Computed values

Crystal, Symmetry, Functional, Average volume per atom [Å^3/atom]
monoclinic In₂Al₃P₂As₃, "C2, monoclinic", DFT-HSE06, 24
monoclinic PtPdZn₄, "C2/m, monoclinic", DFT-r2SCAN, 14